With r2SCAN+D4, we obtain for HgCdAsBr [Pmma] a quadrupole resonance frequency of ⁷⁵As of 22.1 MHz.
Calculations on LaAsTe [No. 62] with r2SCAN+D4 yield a quadrupole resonance frequency of ⁷⁵As of 117.0 MHz.